crystal; method; remark; log10 of the upper-bound rate coefficient in s⁻¹ (300 °C, 100 Pa N2 buffer gas)
the gas-phase reaction W(C6H6)2 → W(cyclo[CCHCHCHCHCH])(C6H6) + H; a collision-limit estimate on ωB97M(2)//PBE0-D3(BJ) with Lindemann falloff; not checked against measurements; -19.6
gas-phase reaction Ru(C2H5)Cp(CO)2 → RuCp(CO)2 + C2H5; a collision-limit estimate on CCSD(T)//PBE0-D3(BJ) with Lindemann falloff; not checked against measurements; -1.0
the gas-phase reaction WH2Cp2 → WCp2 + H2; a collision-limit estimate on PBE0-D3(BJ) with Lindemann falloff; "not checked against measurements; the products need a change of spin"; 2.5
the gas-phase reaction Al(N(CH3)2)(CH3)2 → Al(CH3N)(CH3)2 + CH3; a collision-limit estimate on PBE0-D3(BJ) with Lindemann falloff; not checked against measurements; -12.5
gas-phase reaction Ru(EtCp)2 → Ru(cyclo[C(CH2)CHCHCHCH])(EtCp) + CH3; a collision-limit estimate on CCSD(T)//PBE0-D3(BJ) with Lindemann falloff; not checked against measurements; -11.2
gas-phase reaction BCl3 → BCl2 + Cl; a collision-limit estimate on ωB97M-V//PBE0-D3(BJ) with Lindemann falloff; not checked against measurements; -32.2
gas-phase reaction Al(C2H5)3 → Al(C2H5)2 + C2H5; a collision-limit estimate on r²SCAN-D4//PBE0-D3(BJ) with Lindemann falloff; not checked against measurements; -6.6
gas-phase reaction Pt(CH3)2(CO)2 → Pt(CH3)2(CO) + CO; a collision-limit estimate on r²SCAN-D4//PBE0-D3(BJ) with Lindemann falloff; not checked against measurements; 3.0